Computed values

Th2CoSi2 (space group C2/m, monoclinic) was studied in r2SCAN, where its mean Bader basin volume (Th) equals 23.6 Å³, its mean Bader basin volume (Co) equals 16.7 Å³ and its mean Bader basin volume (Si) equals 21.1 Å³.
Within r2SCAN, Hf3Mo2Pt (space group P-3m1, trigonal) is found to have a mean Bader basin volume (Hf) of 13.9 Å³, a mean Bader basin volume (Mo) of 20.5 Å³ and a mean Bader basin volume (Pt) of 24.7 Å³.
BaAgSb (space group P-6m2, hexagonal) was studied in r2SCAN+rVV10, where its mean Bader basin volume (Ba) equals 28.8 Å³, its mean Bader basin volume (Ag) equals 27.4 Å³ and its mean Bader basin volume (Sb) equals 38.2 Å³.
Within r2SCAN+rVV10, cesium cadmium triiodide (CsCdI3) (space group C2/m, monoclinic) is found to have a mean Bader basin volume (Cs) of 41.4 Å³, a mean Bader basin volume (Cd) of 22.9 Å³ and a mean Bader basin volume (I) of 53.2 Å³.
Within r2SCAN, icosahedral boron arsenide (B6As) is found to have a mean Bader basin volume (B) of 7.7 Å³ and a mean Bader basin volume (As) of 18.6 Å³.
Within r2SCAN+rVV10, YbUTe4 (space group Imm2, orthorhombic) is found to have a mean Bader basin volume (Yb) of 16.8 Å³, a mean Bader basin volume (U) of 21.9 Å³ and a mean Bader basin volume (Te) of 35.9 Å³.
BaLa4Te5 (space group C2/m, monoclinic) was studied in r2SCAN+rVV10, where its mean Bader basin volume (Ba) equals 27.9 Å³, its mean Bader basin volume (La) equals 25.2 Å³ and its mean Bader basin volume (Te) equals 44.6 Å³.
Within r2SCAN+rVV10, Ba7SeS5 (space group Cmcm) is found to have a mean Bader basin volume (Ba) of 30.3 Å³, a mean Bader basin volume (Se) of 46.9 Å³ and a mean Bader basin volume (S) of 36.7 Å³.
Within r2SCAN, KPdBrF2 (space group Cmcm) is found to have a mean Bader basin volume (K) of 19.3 Å³, a mean Bader basin volume (Pd) of 15.7 Å³, a mean Bader basin volume (Br) of 27.6 Å³ and a mean Bader basin volume (F) of 15.5 Å³.
Ti3RhGe2 (space group Immm, orthorhombic) was studied in r2SCAN, where its mean Bader basin volume (Ti) equals 10.9 Å³, its mean Bader basin volume (Rh) equals 19.3 Å³ and its mean Bader basin volume (Ge) equals 21.1 Å³.
Sc8Rh2Al (space group Imm2, orthorhombic) was studied in r2SCAN, where its mean Bader basin volume (Sc) equals 13.9 Å³, its mean Bader basin volume (Rh) equals 40.2 Å³ and its mean Bader basin volume (Al) equals 38.6 Å³.
Ti5PdPt2 (space group P-4m2, tetragonal) was studied in r2SCAN, where its mean Bader basin volume (Ti) equals 11.0 Å³, its mean Bader basin volume (Pd) equals 19.9 Å³ and its mean Bader basin volume (Pt) equals 25.1 Å³.
C6H14Cr3N2O10 (space group P-1, triclinic) was studied in r2SCAN+U+rVV10, where its mean Bader basin volume (N) equals 8.7 Å³, its mean Bader basin volume (H) equals 4.7 Å³, its mean Bader basin volume (Cr) equals 7.3 Å³, its mean Bader basin volume (C) equals 7.6 Å³ and its mean Bader basin volume (O) equals 16.9 Å³.
Within r2SCAN, BaTa8O14 (space group Pbam, orthorhombic) is found to have a mean Bader basin volume (Ba) of 21.6 Å³, a mean Bader basin volume (Ta) of 11.2 Å³ and a mean Bader basin volume (O) of 12.5 Å³.
PdAu3Al2 (space group C2/m, monoclinic) was studied in r2SCAN, where its mean Bader basin volume (Pd) equals 22.4 Å³, its mean Bader basin volume (Au) equals 20.1 Å³ and its mean Bader basin volume (Al) equals 7.1 Å³.
CoPaON (space group P4/mmm, tetragonal) was studied in r2SCAN, where its mean Bader basin volume (Co) equals 11.7 Å³, its mean Bader basin volume (Pa) equals 16.6 Å³, its mean Bader basin volume (O) equals 11.1 Å³ and its mean Bader basin volume (N) equals 11.6 Å³.
Within r2SCAN, PdPtGe2 (space group Pmn21) is found to have a mean Bader basin volume (Pd) of 16.6 Å³, a mean Bader basin volume (Pt) of 19.6 Å³ and a mean Bader basin volume (Ge) of 14.5 Å³.
WNi4Pd3 (space group I4/mmm, tetragonal) was studied in r2SCAN, where its mean Bader basin volume (W) equals 13.6 Å³, its mean Bader basin volume (Ni) equals 10.9 Å³ and its mean Bader basin volume (Pd) equals 14.9 Å³.
KVBr3 (space group P63/mmc, hexagonal) was studied in r2SCAN+U+rVV10, where its mean Bader basin volume (K) equals 23.9 Å³, its mean Bader basin volume (V) equals 11.7 Å³ and its mean Bader basin volume (Br) equals 36.2 Å³.
Ag2ZnGa6 (space group C2/m, monoclinic) was studied in r2SCAN, where its mean Bader basin volume (Ag) equals 20.1 Å³, its mean Bader basin volume (Zn) equals 14.2 Å³ and its mean Bader basin volume (Ga) equals 17.5 Å³.
VWAs4 (space group Cm) was studied in r2SCAN, where its mean Bader basin volume (V) equals 9.9 Å³, its mean Bader basin volume (W) equals 14.7 Å³ and its mean Bader basin volume (As) equals 18.7 Å³.
Pr3Si2S8Cl (space group C2/c, monoclinic) was studied in r2SCAN, where its mean Bader basin volume (Pr) equals 19.8 Å³, its mean Bader basin volume (Si) equals 5.2 Å³, its mean Bader basin volume (S) equals 28.3 Å³ and its mean Bader basin volume (Cl) equals 33.5 Å³.
Within r2SCAN+rVV10, PtPS4 (space group P-1, triclinic) is found to have a mean Bader basin volume (Pt) of 23.8 Å³, a mean Bader basin volume (P) of 10.6 Å³ and a mean Bader basin volume (S) of 27.2 Å³.
Within r2SCAN, CrNi6Rh2 (space group C2/m, monoclinic) is found to have a mean Bader basin volume (Cr) of 9.5 Å³, a mean Bader basin volume (Ni) of 10.9 Å³ and a mean Bader basin volume (Rh) of 14.8 Å³.
Within r2SCAN, Ti5NbBi2 (space group I4/mmm) is found to have a mean Bader basin volume (Ti) of 14.3 Å³, a mean Bader basin volume (Nb) of 23.4 Å³ and a mean Bader basin volume (Bi) of 28.1 Å³.
Pd3GaSn2 (space group Cmcm) was studied in r2SCAN, where its mean Bader basin volume (Pd) equals 19.4 Å³, its mean Bader basin volume (Ga) equals 14.2 Å³ and its mean Bader basin volume (Sn) equals 20.2 Å³.
Within r2SCAN, Ag2CoSn3Se8 (space group R-3m, rhombohedral) is found to have a mean Bader basin volume (Ag) of 23.7 Å³, a mean Bader basin volume (Co) of 11.6 Å³, a mean Bader basin volume (Sn) of 17.7 Å³ and a mean Bader basin volume (Se) of 28.7 Å³.
(H3O)F (space group Pnma) was studied in r2SCAN+rVV10, where its mean Bader basin volume (O) equals 16.4 Å³, its mean Bader basin volume (H) equals 1.2 Å³ and its mean Bader basin volume (F) equals 16.2 Å³.
IrPt7 (space group Fm-3m, cubic) was studied in r2SCAN, where its mean Bader basin volume (Ir) equals 15.2 Å³ and its mean Bader basin volume (Pt) equals 15.1 Å³.
Within r2SCAN, CaCu2Ge (space group P63/mmc, hexagonal) is found to have a mean Bader basin volume (Ca) of 14.7 Å³, a mean Bader basin volume (Cu) of 17.7 Å³ and a mean Bader basin volume (Ge) of 23.5 Å³.
Ac2NpN2Te2 (space group C2/m) was studied in r2SCAN+rVV10, where its mean Bader basin volume (Ac) equals 24.8 Å³, its mean Bader basin volume (Np) equals 20.0 Å³, its mean Bader basin volume (N) equals 16.2 Å³ and its mean Bader basin volume (Te) equals 41.2 Å³.
Within r2SCAN, YTh3P4 (space group Pm-3m, cubic) is found to have a mean Bader basin volume (Y) of 15.9 Å³, a mean Bader basin volume (Th) of 22.5 Å³ and a mean Bader basin volume (P) of 28.7 Å³.